With r²SCAN+rVV10, we obtain for monoclinic Bi2In3GaSe9 (bismuth indium gallium selenide) in P21/m (no spin) a bulk modulus of 29 GPa.
Calculations on cubic NaPrTe2 (sodium praseodymium telluride) in Fd-3m with r²SCAN+rVV10 yield a formation energy of -1.58 eV per atom.
With HSE06, we obtain for cubic Al12O24SeSr8Te in P-43m a calculated band gap with spin-orbit coupling of 3.70 eV, a density of 3.28 g/cm³ and an energy above competing phases of 2 meV/atom.
With the study of doping limits (r²SCAN+rVV10, against HSE06's band edges), we obtain for tetragonal Ag2GaAlTe4 (silver gallium aluminum telluride) in I-4 a n-type doping limit below the conduction-band bottom of 0.78 eV and a p-type doping limit above the valence-band top of -0.23 eV.
With r²SCAN, against HSE06's band edges, we obtain for a F interstitial in monoclinic SrCa3Ti4O12 (strontium calcium titanium oxide) in Pm a defect's donor level, below the conduction-band bottom of 1.57 eV, a defect's deepest level, from the nearer band edge of 1.57 eV and a defect's acceptor level, above the valence-band top of 2.29 eV.
With G0W0 with spin-orbit coupling, we obtain for Mg3ZnO4 in Pm-3m a calculated band gap of 5.14 eV.
Calculations on Ca3GeO in Pnma with HSE06 yield a formation energy of -1.60 eV per atom.
Calculations on a neutral vacant Ca site in anti-Ruddlesden–Popper Bi2Ca4O with r²SCAN yield a change of the net moment by a vacancy of 0.00 μB.
With r²SCAN, we obtain for tetragonal Ta4FeGe (tantalum iron germanide) in P4/mcc a bulk modulus of 213 GPa.
With r²SCAN+rVV10, we obtain for orthorhombic Hg3Se4TeZn2 in Imm2 a density of 7.22 g/cm³, an energy above competing phases of 40 meV/atom and a cohesive energy of 2.32 eV/atom.
With r²SCAN, we obtain for Zr5Sn2C3 in R-3m a magnetic moment of 0.00 μB per atom.
Calculations on rhombohedral Y3ScO6 (yttrium scandium oxide) in R-3 with r²SCAN+rVV10 yield a shear modulus of 68 GPa and a Young's modulus of 178 GPa.